{"compound": "intermetallic Nb2Mo2AgCu3", "space_group": "P4mm", "system": "biaxially strained by +1.6% in the (001) plane, cell otherwise fixed", "method": "AM05", "DOS near EF (about ±0.2 eV) [states/eV per atom]": 0.792}